Compound  Symmetry  Functional  Remark  Excess enthalpy over a mechanical mixture of I-4m2 BaSrMo2O8 and I-4m2 BaSrW2O8 [meV atom⁻¹]
BaSrMoWO8  I-4m2  PBE0  doubtful: it includes the strain energy of another functional's geometry  -1.177